Within SG4, the (010) Sr₂NiGe₂ surface (C2/m) (8.6 Å film) is found to have a work function of 3.00 eV.
the (110) Cs₂Rh₂NiS₄ surface (Fmmm) (7.6 Å film) was studied in r²SCAN, where its work function equals 3.64 eV.
the (112̄0) MgV₄GaC₂ surface (P6̄m2) (4.4 Å film) was studied in PBEsol, where its work function equals 3.95 eV.
In experiments on Zr (P63/mmc), the work function is 4.1 eV (thermionic emission). the (110) face-centered cubic zirconium surface (7.9 Å film) was studied in r²SCAN, where its work function equals 3.13 eV.
Within PBEsol, a (110)-oriented film of PtZnIn (about 11 Å thick, with Al for the outermost In) (remark: doubtful: the k-mesh, or the interpolation on it, may be too coarse) is found to have a work function of 4.43 eV.
the (010) Pd₄Au₃ surface (Immm) (9.9 Å film) was studied in BEEF-vdW, where its work function equals 5.39 eV.
Within r2SCAN+SOC, the (110) Ce₂Ru₂Al surface (Cmce) (10.1 Å film) is found to have a work function of 3.17 eV.
Within HSE06, the (101̄0) ZrTiN₂ surface (P3̄m1) (6.3 Å film) is found to have a work function of 3.87 eV.